Simulation summary

r2SCAN+rVV10 with HSE06 band edges predicts that S vacancy in MgPSeS2 [C2/m] has an E(+1/0) - E_VBM of 0.38 eV, an E_CBM - E(+1/0) of 3.07 eV, an E(0/-1) - E_VBM of 3.02 eV, an E_CBM - E(0/-1) of 0.42 eV, an E(-1/-2) - E_VBM of 3.26 eV and an E_CBM - E(-1/-2) of 0.19 eV.